formula & space group & theory & V/N [Å^3/atom] \\
\hline
ZnSnN2 & P-6m2 & PBE+D3(BJ) & 14.9 \\
yttrium tantalum copper silicide (YTaCu$_{2}$Si$_{4}$) & P4mm & MACE-MPA-0 (machine-learned potential) & 15.8 \\